First-principles data

crystal & case & theory & remark & electron affinity [eV] \\
\hline
InSbTe$_{3}$ & sheet & DFT (LDA) & doubtful & 4.8 \\
Hf3ZrSSe7 & sheet & DFT-PBEsol & - & 5.1 \\
antimony telluride (Sb$_{2}$Te$_{3}$) & sheet, ε = +1.6% along the shortest lattice translation, zero transverse strain & DFT-PBEsol & - & 4.4 \\
molybdenum diselenide (MoSe$_{2}$) & sheet & DFT-HSE06 & - & 3.6 \\
lead(II) oxide (PbO) & sheet, +0.5% in-plane biaxial strain & HSE06@PBE & - & 2.0 \\
PtSe$_{4}$Sn & sheet, -3% in-plane biaxial strain & DFT-PBE & - & 4.6 \\
gallium(II) sulfide (GaS) & sheet & DFT-PBEsol & - & 3.8 \\
AgInI2 & sheet, -1.6% uniaxial strain along a shortest lattice vector & LAK & - & 3.2 \\
GeBrI & sheet, +1% biaxial strain in its plane & DFT-r2SCAN & doubtful & 4.2 \\
titanium diselenide (TiSe$_{2}$) & sheet & MS2 & - & 5.6 \\
copper(I) chloride (CuCl) & sheet & DFT-PBEsol & - & 4.1 \\
S$_{8}$SnZr$_{3}$ & sheet & DFT-HSE06 & - & 6.2 \\
GeP & sheet & DFT-r2SCAN & - & 4.0 \\
Bi$_{2}$Sb$_{4}$Te$_{9}$ & sheet, -1% in-plane biaxial strain & rSCAN & - & 4.3 \\
WTe2 & sheet, +1.6% biaxial strain in its plane & PBE0@PBE & - & 3.1 \\
ordered W$_{0.5}$Mo$_{0.5}$O$_{3}$ & sheet, +1% in-plane uniaxial strain perpendicular to the shortest lattice vector & HSE06@PBE & doubtful & 6.9 \\
F$_{8}$SnTi & sheet, -2% in-plane biaxial strain & HSEsol & - & 6.4 \\
VOCl & sheet, +2% biaxial strain in its plane & r2SCAN+rVV10 & - & 5.6 \\
ordered InTe$_{0.5}$Se$_{0.5}$ & sheet, +3% in-plane biaxial strain & DFT (LDA) & doubtful & 5.0 \\
cadmium bromide (CdBr$_{2}$) & sheet & DFT-PBE & - & 4.1 \\
GeSSe & sheet & DFT-PBEsol & doubtful & 5.9 \\
MgO$_{2}$Sn & sheet & r2SCAN+rVV10 & - & 2.8 \\
indium monoselenide (InSe) & sheet, +0.5% in-plane biaxial strain & DFT-PBE & - & 4.6 \\
AlBAs2 & sheet & PBEsol+SOC & - & 3.7 \\
SnSe & sheet & DFT-r2SCAN & - & 3.6 \\
Al1 Ga1 In4 Se3 Te3 & two-dimensional crystal, +1.5% biaxial strain in its plane & DFT-PBEsol & doubtful & 4.1 \\
Se$_{2}$SnZn & sheet & DFT-r2SCAN & doubtful & 3.7 \\
InSbSe$_{2}$Te & sheet, fixed BiSbSe$_{2}$Te cell & PW91 & doubtful & 5.0 \\
AlBr3 & sheet, on the lattice of IrBr3 & DFT-PBE & - & 2.9 \\
Re$_{2}$S$_{3}$Se$_{3}$W & sheet, -2% in-plane biaxial strain & DFT-PBE & doubtful & 4.2 \\
TiS2 & sheet & revPBE & - & 5.6 \\
gallium telluride (GaTe) & sheet & DFT-r2SCAN & - & 3.7 \\